At the rev-vdW-DF2 level, SiHCl3 adsorbed on Ni/Si-terminated NiSi(111) precovered with 1.9 acac per nm² (1.54 nm² cell, acac: acetylacetonate) (remark: this method missed its lab check on clean surfaces) shows an adsorption energy (negative if bound) of -0.48 eV. At the r2SCAN level, one impact of a neutral 25 eV Ar atom on Ge(100)-(2×1), with one Cl on each dimer atom (incident along the normal, on a line that passes 0.71 Å from Ge 2.6 Å below the top and 1.29 Å from Ge 4.0 Å below the top, slab at 0 K) (remark: not checked against measurements; one trajectory, not a mean) shows a lasting energy change (of the relaxed slab and whatever left it, at rest, over the untouched slab and the free projectile) of 2.12 eV. At the r2SCAN molecular dynamics level, the recoil ejection of Si from the surface of reconstructed β-Si3N4(0001) surface, free of adsorbates (kick along the outward normal to the Si atom, which has 3 Si-N bonds to the surface and lies 0.66 Å below the highest atom, 1.50 nm² cell at 0 K, one trajectory after a recoil of 17.81 eV, the departing fragment being the kicked atoms with any ligands that hung on them, less any that have broken away) shows a greatest force pulling the departing fragment back of 5.72 eV/Å and a rise of the departing fragment at the greatest force of 4.02 Å. At the DD-PBE0 on HSE06 geometries level, the (F_i + Cl_O) complex in baddeleyite (ZrO2) (charge -1, spin 1/2, on the O site with 3 Zr at a mean 2.09 Å, about C1 symmetry, nucleus: Zr with 7 O at 2.04 to 2.35 Å and 1 Cl at 3.26 Å, 4.01 Å from the atom with the most spin) (remark: hardly checked against measurements for such a metal; much of the isotropic part may be the PAW potential's error; the isotropic part is numerically unsure by about 3 MHz; the orbital term is left out, and may be large; the isotropic part lacks core polarization) shows an isotropic ⁹¹Zr hyperfine coupling a of 4.07 MHz.